Computed values

Formula	System	Functional	Remark	⁷¹Ga NMR quadrupolar coupling parameter C_Q [MHz]	ηQ
a-InGaZnO4 at a low density of 5.24 g/cm³	Ga atom (bonded to 5 O; 2.58 Å from the defect) at interstitial H (charge +1; as a hydroxyl; nearest metals Ga at 2.5 Å, Ga at 2.6 Å, Zn at 2.6 Å, In at 2.7 Å and Ga at 2.9 Å)	DFT (r2SCAN)	such values missed their lab check; a learned potential made the glass; the sign means little, as η is near 1	-10.8	0.93